Calculated properties

According to hybrid DFT (HSE06), copper scandium oxide (Cu₅Sc₅O₁₃) (P1) has a sizes of the largest moments within atomic spheres (Cu) of 0.69 μB and a sizes of the largest moments within atomic spheres (O) of 0.14 μB.
At the r2SCAN+rVV10 level, Sr₅Zn₂Bi₅ intermetallic (C2/m) shows a states at Fermi level with spin-orbit coupling of 0.29 per eV per atom.
At the DFT (r2SCAN) level, La₈CO₄N₃ (R3̄m) shows an electrons per atom (filled shells, O 2p) of 4.8, a band centre from the Fermi level (filled shells, O 2p) of -4.76 eV, an electrons per atom (filled shells, N 2p) of 4.0 and a band centre from the Fermi level (filled shells, N 2p) of -2.73 eV.
According to DFT (r2SCAN), InLaPO (R3̄m) has a distance to the next valence band of 0.35 eV.
At the r2SCAN+rVV10 shifted to the HSE06 gap level, Ba2PaScAs4 (P2/m) shows a calculated onset above band gap of 0.26 eV, an onset of direct absorption at 10 per μm of 1.31 eV, a direct absorption at 589 nm of 37 per μm and an efficiency of an ideal solar cell 0.5 μm thick by direct absorption of 9.0 %.
At the DFT (r2SCAN) level, V5Ru4Ir (P4/mmm) shows a mean interband ε2 from 800 to 2500 nm of 55.
At the r2SCAN+rVV10 level, (NH₄)₂Nd₂(CO₃)(C₂O₄)₃·2H₂O (P1̄) shows a bulk over shear modulus of 2.26, a longitudinal sound speed of 4.63 km/s, a transverse sound speed of 2.44 km/s, a mean sound speed of 2.73 km/s, a Debye temperature of 379 K and a minimum lattice thermal conductivity of 1.1 W/(m K).
At the DFT (r2SCAN) level, Ti₂CuLa₅O₇S₅ (Pnma) shows a mean electron effective mass of 3.40 electron masses.